## tetragonal WMn2Si (P4/mmm, tetragonal), germanium-for-silicon substitution, 1 in 8
r2SCAN results
ΔE_sub: 1.04 eV

## CuInSiO4 (Imma), Bi substituting for Si, 1 in 6
SCAN+rVV10 results
remark: doubtful: it includes the strain energy of another functional's geometry
ΔE_sub: 4.78 eV